Relaxed structures from a DFT study of MoCl5 adsorbed on Mo(321) precovered with 10.8 H per nm²

They can include metastable forms and reference structures, such as a clean host or a free molecule. Learned potentials proposed many of the starting structures, and made any amorphous part.

A slab (Cl5H12Mo67), relaxed in rev-vdW-DF2 with the first 30 atoms held:
84
Lattice="9.9571 0 0 -1.9914 11.1768 0 0 0 25" pbc="T T F"
Mo 0 0 6
Mo 7.966 1.863 6
Mo 5.974 3.726 6
Mo 3.983 5.588 6
Mo 1.991 7.451 6
Mo 0 9.314 6
Mo 2.987 0.532 6.841
Mo 0.996 2.395 6.841
Mo 8.961 4.258 6.841
Mo 6.97 6.121 6.841
Mo 4.978 7.983 6.841
Mo 2.987 9.846 6.841
Mo 5.974 1.065 7.683
Mo 3.983 2.927 7.683
Mo 1.991 4.79 7.683
Mo 0 6.653 7.683
Mo 7.966 8.516 7.683
Mo 5.974 10.379 7.683
Mo 8.961 1.597 8.525
Mo 6.97 3.46 8.525
Mo 4.978 5.322 8.525
Mo 2.987 7.185 8.525
Mo 0.996 9.048 8.525
Mo -0.996 10.911 8.525
Mo 3.983 0.266 9.366
Mo 1.991 2.129 9.366
Mo 0 3.992 9.366
Mo 7.966 5.854 9.366
Mo 5.974 7.717 9.366
Mo 3.983 9.58 9.366
Mo 6.99 0.804 10.222
Mo 5.002 2.664 10.214
Mo 3.002 4.525 10.205
Mo 0.997 6.404 10.216
Mo -0.988 8.263 10.232
Mo 6.985 10.112 10.22
Mo 8.008 3.193 11.049
Mo 6.012 5.064 11.049
Mo 4.011 6.928 11.045
Mo 0.032 1.318 11.055
Mo 1.995 8.805 11.087
Mo 0.02 10.629 11.089
Mo 1.009 3.745 11.848
Mo 4.985 0.007 11.883
Mo 2.999 1.843 11.892
Mo 8.945 5.622 11.9
Mo 6.964 7.467 11.907
Mo 4.98 9.322 11.861
Mo 5.974 2.411 12.75
Mo 3.994 4.284 12.717
Mo 1.97 6.148 12.737
Mo 7.959 0.543 12.766
Mo -0.011 7.963 12.804
Mo 7.976 9.818 12.824
Mo 1.042 1.18 13.509
Mo 8.969 3.002 13.518
Mo 6.937 4.825 13.515
Mo 4.948 6.718 13.523
Mo 2.981 8.546 13.476
Mo 0.904 10.372 13.678
H 7.52 1.765 14.141
H 5.427 3.588 14.135
H 3.379 5.366 14.144
H 7.042 10.749 14.182
Mo 3.979 1.737 14.294
Mo 1.997 3.604 14.294
Mo 0.014 5.342 14.337
Mo 3.88 11.011 14.283
Mo 7.888 7.272 14.443
Mo 5.854 9.158 14.362
H 0.417 2.461 14.777
H 8.246 4.148 14.833
H 6.326 6.045 14.851
H 4.438 7.91 14.886
H 5.139 0.956 15.583
H 3.166 2.865 15.581
H 1.265 4.693 15.595
Mo -0.429 8.956 15.602
H 4.995 10.226 15.599
Cl 1.642 0.205 15.746
Cl 2.037 9.135 15.678
Cl -0.57 6.537 16.348
Cl 7.138 8.693 16.408
Cl -0.052 9.168 17.966

A slab (Cl5H12Mo67, net moment 0.5 μB), relaxed in rev-vdW-DF2 with the first 30 atoms held:
84
Lattice="9.9571 0 0 -1.9914 11.1768 0 0 0 25" pbc="T T F"
Mo 0 0 6
Mo 7.966 1.863 6
Mo 5.974 3.726 6
Mo 3.983 5.588 6
Mo 1.991 7.451 6
Mo 0 9.314 6
Mo 2.987 0.532 6.841
Mo 0.996 2.395 6.841
Mo 8.961 4.258 6.841
Mo 6.97 6.121 6.841
Mo 4.978 7.983 6.841
Mo 2.987 9.846 6.841
Mo 5.974 1.065 7.683
Mo 3.983 2.927 7.683
Mo 1.991 4.79 7.683
Mo 0 6.653 7.683
Mo 7.966 8.516 7.683
Mo 5.974 10.379 7.683
Mo 8.961 1.597 8.525
Mo 6.97 3.46 8.525
Mo 4.978 5.322 8.525
Mo 2.987 7.185 8.525
Mo 0.996 9.048 8.525
Mo -0.996 10.911 8.525
Mo 3.983 0.266 9.366
Mo 1.991 2.129 9.366
Mo 0 3.992 9.366
Mo 7.966 5.854 9.366
Mo 5.974 7.717 9.366
Mo 3.983 9.58 9.366
Mo 6.98 0.785 10.195
Mo 4.986 2.666 10.2
Mo 3.001 4.523 10.219
Mo 1.02 6.385 10.223
Mo -0.967 8.248 10.223
Mo 6.997 10.107 10.201
Mo 0.035 1.298 11.049
Mo 7.997 3.158 11.06
Mo 6.018 5.044 11.055
Mo 4.019 6.898 11.053
Mo 2.029 8.773 11.075
Mo 0.044 10.64 11.08
Mo 4.991 0.028 11.922
Mo 3.01 1.844 11.89
Mo 1.006 3.697 11.868
Mo -0.961 5.553 11.908
Mo 6.988 7.431 11.895
Mo 4.994 9.292 11.896
Mo 8 0.495 12.737
Mo 6.035 2.365 12.714
Mo 3.983 4.194 12.725
Mo 0.043 7.952 12.74
Mo 7.978 9.796 12.72
Mo 2.009 6.097 12.783
Mo 8.965 2.872 13.495
Mo 6.943 4.757 13.529
Mo 4.983 6.617 13.524
Mo 3.008 8.575 13.496
Mo 0.995 1.059 13.574
Mo 1.018 10.419 13.625
H -0.841 10.412 14.078
H 7.09 2.988 14.272
Mo 1.972 3.35 14.323
H 5.081 4.881 14.286
Mo -0.082 5.287 14.291
H 3.169 6.822 14.256
Mo 7.902 7.155 14.286
Mo 5.918 9.029 14.302
Mo 3.972 10.891 14.27
Mo 4.127 1.713 14.409
H 1.782 5.284 14.603
H -0.169 7.192 14.627
H 7.787 9.052 14.604
H 5.865 10.965 14.634
H 0.125 3.614 15.096
H 8.081 5.419 15.077
H 6.093 7.302 15.09
H 4.154 9.153 15.107
Cl 0.103 0.917 15.927
Cl 0.597 9.641 15.986
Mo 2.495 0.858 16.128
Cl 3.334 3.254 16.344
Cl 5.114 0.615 16.436
Cl 2.364 0.824 18.469
